Calculated properties

At the phonons at Γ and the response to a field (r²SCAN) level, CdO$_{2}$Sr in R-3m, No. 166 (temperature: 600, bands: hse06, carriers: holes, doping: 21) shows a static permittivity entered in the AMSET transport calculation of 17.1 and a polar phonon effective energy ħω_eff of 56 meV.
According to phonons at Γ and the response to a field (r²SCAN+rVV10), Cu5Sc3Se7 in P3 (temperature: 300, bands: hse06, carriers: electrons, doping: 19) has a static permittivity entered in the AMSET transport calculation of 21.2 and a polar phonon effective energy ħω_eff of 29 meV.